formula; system; functional; remark; shortest P-O bond distance [Å]; maximum bond distance r_max(P–O) [Å]; P–C bond length [Å]; z − z(top heavy atom of the adsorbate-free surface) [Å]
hydroxylated (-111) surface of monoclinic ZrO2 with 4.5 bridging OH groups per nm²; "P atom (in C4H10O3P; bonded to 3 O and C) of reacted BuPO3H2 (split into C4H10O3P (on Zr) and H (on O)), surface coverage 0.75 nm⁻²"; r²SCAN+rVV10; other products may be lower; 1.50; 1.63; 1.79; 1.4
hydroxylated monoclinic HfO2 (-111) facet with 2.3 terminal OH and 2.3 μ-OH groups per nm²; "P atom (in C4H10O3P; bonded to 3 O and C) of reacted BuPO3H2 (split into C4H10O3P (on Hf) and H (on O)), surface coverage 0.76 nm⁻²"; r²SCAN+rVV10; other products may be lower; 1.52; 1.57; 1.79; 0.9